SnSr4O6 (#167) by DFT-r2SCAN => crystal density 5.51 g cm⁻³, energy relative to competing phases 25 meV atom⁻¹, cohesive energy 5.24 eV per atom
NbTlO3 (#227) by DFT-PBEsol => crystal density 7.64 g cm⁻³, energy relative to competing phases -29 meV atom⁻¹